DFT results

According to SCAN+rVV10, a Fe-on-Sn substitution in tetragonal Sc2TiSnN [P4/mmm, no. 123] (12.5% Fe doping) has a DOS near EF (about ±0.4 eV) of 0.738 states/eV per atom, a spin polarisation near the Fermi level of 2.02 % and a maximum site-projected spin moment of 2.534 μ_B.

According to DFT-PBEsol, a S-on-P substitution in tetragonal aluminum phosphide [P42/mnm, no. 136] (1 out of 32) (remark: doubtful) has a substitution energy of 0.12 eV.

At the DFT (LDA) level, VNi [P4/nmm] (remark: doubtful: it includes the strain energy of another functional's geometry) shows an E_form of -0.16 eV per atom.

According to DFT (r2SCAN), a film with its surfaces parallel to the (10-10) planes of Sc3IrGa2Al3 (ca. 12 Å thick, in the ordered crystal's own setting, outermost Ga sites occupied by In) has a DOS near EF (about ±0.2 eV) of 0.675 states/eV per atom.